hafnium nickel silicide Hf3Ni2Si3 (Cmcm), -1% equibiaxial strain in (001); PBE; density of states within about 0.4 eV of the Fermi energy 0.495 states/eV per atom; total energy per atom referenced to zero strain 3.551 meV per atom; mean in-plane normal stress in the tension-positive convention -3.465 GPa